PBE+D3(BJ) gives a sheet of NaBiAsBr (R3m) (2 layers) a cleavage energy of 1.39 J/m².

LDA gives a 2D form of trigonal HfSeTe (No. 156) (2-layer) a cleavage energy of 0.24 J/m².